DFT results

Calculations on an isolated sheet of VTe2 (at the lattice parameters of MoTe2) with GGA-PBEsol yield a min. optical phonon freq. at Γ (imag. as negative) of 89.04 1/cm.
Calculations on HfZrN (Cmmm) (uniaxial [010] strain of +2%, laterally clamped) with r²SCAN yield a min. optical phonon freq. at Γ (imag. as negative) of 22.93 1/cm.
Calculations on Na2TaNbAs4 (C2/m) with PET-OMat-S (machine-learned potential) (remark: doubtful: it relaxed to a cell whose proportions differ from the given one's by over 8%) yield a min. optical phonon freq. at Γ (imag. as negative) of 77.16 1/cm.
Calculations on Li3VO4 (Pmn21) (+1.6% [010] uniaxial strain) with GGA-PBE yield a min. optical phonon freq. at Γ (imag. as negative) of 140.0 1/cm, a mean electronic dielectric constant ε∞ of 3.171 and a n_avg (long-wavelength limit, mean over directions) of 1.781.